Calculations on L12 AuCu3 [Pm-3m] with optB88-vdW yield a density of states within about 0.4 eV of the Fermi level of 0.287 states/eV per atom.